* amorphous InGaZnO4 of low density (5.53 g/cm³), Ga atom (bonded to 4 O; 2.64 Å from the defect) at interstitial H (charge -1; as H on metal; nearest metals Ga at 1.6 Å, In at 2.5 Å, In at 2.5 Å, Zn at 2.6 Å and Ga at 2.6 Å): r²SCAN (remark: not checked against measurements; a learned potential made the glass; usually not the lowest form at this charge; without the cell's charged background, about 0.2 eV higher per unit of positive charge; with the core hole its sign may differ) initial-state Ga 1s binding-energy shift (relative to its element's mean in the defect-free film) -0.29 eV, initial-state Ga 1s binding-energy shift (relative to the same atom without the defect) -0.51 eV